| Formula | Symmetry | System | Functional | Remark | Result |
|---|---|---|---|---|---|
| BaSrAg2S2Se | Cm | at 3 GPa | r²SCAN | without LO-TO splitting | top zone-centre optical mode 273 1/cm |
| ordered Na₀.₅Li₀.₅TaS₂ | P-3m1 | - | PET-MAD-S 1.6 (machine-learned potential) | without LO-TO splitting | top zone-centre optical mode 373 1/cm |
| BaB₂GeO₆ | R-3 | - | PBEsol | - | CBM effective mass 1.32 m0 |
| MgCd₂SSe₂ | P3m1 | - | PET-OMat-S (machine-learned potential) | - | lowest q = 0 optical phonon frequency ν_opt (minus sign if imaginary) 45.07 1/cm |